First-principles data

According to DFT (LDA), P21/c HfO2 with 6.25% of the cations replaced by Y and 6.25% by P (stress-free, one quasi-random Hf28Y2P2O64 cell) (remark: not checked against measurements) has a shortest edge of the pseudocubic cell of 5.093 Å, a middle edge of the pseudocubic cell of 5.119 Å and a longest edge of the pseudocubic cell of 5.290 Å.
According to DFT (LDA), tetragonal (P42/nmc) ZrO2 with uncompensated O vacancies on 3.12% of the O sites (clamped to the polar phase's (111) plane at -2% biaxial strain, in its own lowest orientation, Zr32O62 cell) (remark: not checked against measurements) has a shortest edge of the pseudocubic cell of 5.014 Å, a middle edge of the pseudocubic cell of 5.035 Å and a longest edge of the pseudocubic cell of 5.074 Å.
At the DFT (LDA) level, polar orthorhombic (Pca21) Hf0.5Zr0.5O2 with Ce on 12.5% of the cation sites (clamped to the polar phase's (001) plane at -2% biaxial strain, in its own lowest orientation, one quasi-random Hf14Zr14Ce4O64 cell) (remark: not checked against measurements) shows a shortest edge of the pseudocubic cell of 4.949 Å, a middle edge of the pseudocubic cell of 5.125 Å and a longest edge of the pseudocubic cell of 5.258 Å.
At the DFT (LDA) level, P21/c HfO2 co-doped with 6.25% La on the cation sublattice and 3.12% H on the anion sublattice (stress-free, one quasi-random Hf30La2O62H2 cell) (remark: not checked against measurements) shows a shortest edge of the pseudocubic cell of 5.080 Å, a middle edge of the pseudocubic cell of 5.171 Å and a longest edge of the pseudocubic cell of 5.224 Å.
According to DFT-PBEsol, polar orthorhombic (Pca21) Hf0.5Zr0.5O2 with Sr on 6.25% of the cation sites and compensating vacancies on 3.12% of the O sites (clamped to the polar phase's (111) plane at 0% biaxial strain, in its own lowest orientation, one quasi-random Hf15Zr15Sr2O62 cell) (remark: not checked against measurements) has a shortest edge of the pseudocubic cell of 5.042 Å, a middle edge of the pseudocubic cell of 5.108 Å and a longest edge of the pseudocubic cell of 5.262 Å.
According to DFT (LDA), antipolar orthorhombic Pbca HfO2 with a lutetium cation fraction of 6.25% and a compensating oxygen-vacancy concentration of 1.56% of O sites (clamped to the polar phase's (111) plane at +2% biaxial strain, in its own lowest orientation, one quasi-random Hf30Lu2O63 cell) (remark: not checked against measurements) has a shortest edge of the pseudocubic cell of 5.010 Å, a middle edge of the pseudocubic cell of 5.065 Å and a longest edge of the pseudocubic cell of 5.219 Å.
At the DFT-PBEsol level, centrosymmetric orthorhombic (Pbcn) HfO2 with La dopants on 6.25% and Nb dopants on 6.25% of the metal sites (clamped to the polar phase's (001) plane at 0% biaxial strain, in its own lowest orientation, one quasi-random Hf28La2Nb2O64 cell) (remark: not checked against measurements) shows a shortest edge of the pseudocubic cell of 5.056 Å, a middle edge of the pseudocubic cell of 5.252 Å and a longest edge of the pseudocubic cell of 5.604 Å.
According to DFT (LDA), centrosymmetric orthorhombic (Pbcn) HfO2 with Al dopants on 6.25% and Mo dopants on 3.12% of the metal sites (stress-free, one quasi-random Hf29Al2MoO64 cell) (remark: not checked against measurements) has a shortest edge of the pseudocubic cell of 4.854 Å, a middle edge of the pseudocubic cell of 5.104 Å and a longest edge of the pseudocubic cell of 5.589 Å.
According to r2SCAN+rVV10, non-polar orthorhombic (Pbcn) Hf0.5Zr0.5O2 with S on 1.56% of the anion sites (stress-free, one quasi-random Hf16Zr16O63S cell) (remark: not checked against measurements) has a shortest edge of the pseudocubic cell of 4.980 Å, a middle edge of the pseudocubic cell of 5.211 Å and a longest edge of the pseudocubic cell of 5.684 Å.
At the DFT (r2SCAN) level, antipolar orthorhombic Pbca ZrO2 with a scandium cation fraction of 12.5% and a compensating oxygen-vacancy concentration of 3.12% of O sites (clamped to the polar phase's (001) plane at +2% biaxial strain, in its own lowest orientation, one quasi-random Zr28Sc4O62 cell) (remark: not checked against measurements) shows a shortest edge of the pseudocubic cell of 4.989 Å, a middle edge of the pseudocubic cell of 5.175 Å and a longest edge of the pseudocubic cell of 5.356 Å.
At the DFT (r2SCAN) level, monoclinic (P21/c) HfO2 with C on 3.12% of the anion sites and compensating vacancies on 3.12% of the O sites (stress-free, Hf32C2O60 cell) (remark: not checked against measurements) shows a shortest edge of the pseudocubic cell of 5.137 Å, a middle edge of the pseudocubic cell of 5.182 Å and a longest edge of the pseudocubic cell of 5.320 Å.
At the DFT (r2SCAN) level, non-polar orthorhombic (Pbcn) Hf0.5Zr0.5O2 with Ba on 3.12% of the cation sites and Ta on 6.25% of the cation sites (stress-free, one quasi-random Zr15Hf14Ta2BaO64 cell) (remark: not checked against measurements) shows a shortest edge of the pseudocubic cell of 4.955 Å, a middle edge of the pseudocubic cell of 5.243 Å and a longest edge of the pseudocubic cell of 5.756 Å.
At the DFT (r2SCAN) level, ZrO2:Ti (Pca2₁, Ti on 12.5% of cation sites) (clamped to the polar phase's (001) plane at +2% biaxial strain, in its own lowest orientation, one quasi-random Zr28Ti4O64 cell) (remark: not checked against measurements) shows a shortest edge of the pseudocubic cell of 5.000 Å, a middle edge of the pseudocubic cell of 5.130 Å and a longest edge of the pseudocubic cell of 5.401 Å.
According to DFT (r2SCAN), antipolar orthorhombic (Pbca) ZrO2 with Gd on 12.5% of the cation sites and compensating vacancies on 3.12% of the O sites (clamped to the polar phase's (111) plane at -2% biaxial strain, in its own lowest orientation, one quasi-random Zr28Gd4O62 cell) (remark: not checked against measurements) has a shortest edge of the pseudocubic cell of 5.105 Å, a middle edge of the pseudocubic cell of 5.142 Å and a longest edge of the pseudocubic cell of 5.230 Å.
According to r2SCAN+rVV10, non-polar orthorhombic (Pbcn) HfO2 with N on 3.12% of the anion sites and H on 3.12% of the anion sites (stress-free, Hf32O60N2H2 cell) (remark: not checked against measurements) has a shortest edge of the pseudocubic cell of 4.914 Å, a middle edge of the pseudocubic cell of 5.205 Å and a longest edge of the pseudocubic cell of 5.704 Å.
According to DFT (LDA), Pbca-Hf0.5Zr0.5O2 (antipolar orthorhombic polymorph) (clamped to the polar phase's (011) plane at -3% biaxial strain, in its own lowest orientation, one quasi-random Hf16Zr16O64 cell) (remark: not checked against measurements) has a shortest edge of the pseudocubic cell of 4.985 Å, a middle edge of the pseudocubic cell of 5.006 Å and a longest edge of the pseudocubic cell of 5.042 Å.
At the DFT (r2SCAN) level, antipolar orthorhombic Pbca ZrO2 with a lutetium cation fraction of 6.25% and a compensating oxygen-vacancy concentration of 1.56% of O sites (clamped to the polar phase's (001) plane at -2% biaxial strain, in its own lowest orientation, one quasi-random Zr30Lu2O63 cell) (remark: not checked against measurements) shows a shortest edge of the pseudocubic cell of 4.981 Å, a middle edge of the pseudocubic cell of 5.183 Å and a longest edge of the pseudocubic cell of 5.287 Å.
According to DFT-PBEsol, non-polar orthorhombic (Pbcn) HfO2 with N on 1.56% of the anion sites and H on 1.56% of the anion sites (stress-free, Hf32O62NH cell) (remark: not checked against measurements) has a shortest edge of the pseudocubic cell of 4.912 Å, a middle edge of the pseudocubic cell of 5.200 Å and a longest edge of the pseudocubic cell of 5.707 Å.
At the DFT (LDA) level, scandium- and hydrogen-doped tetragonal HfO2 (space group P42/nmc) with Sc on 6.25% of the cation sites and H on 3.12% of the anion sites (stress-free, one quasi-random Hf30Sc2O62H2 cell) (remark: not checked against measurements) shows a shortest edge of the pseudocubic cell of 4.999 Å, a middle edge of the pseudocubic cell of 4.999 Å and a longest edge of the pseudocubic cell of 5.090 Å.
According to DFT (LDA), antipolar orthorhombic Pbca Hf0.75Zr0.25O2 with an aluminum cation fraction of 6.25% and a compensating oxygen-vacancy concentration of 1.56% of O sites (stress-free, one quasi-random Hf23Zr7Al2O63 cell) (remark: not checked against measurements) has a shortest edge of the pseudocubic cell of 4.944 Å, a middle edge of the pseudocubic cell of 5.000 Å and a longest edge of the pseudocubic cell of 5.157 Å.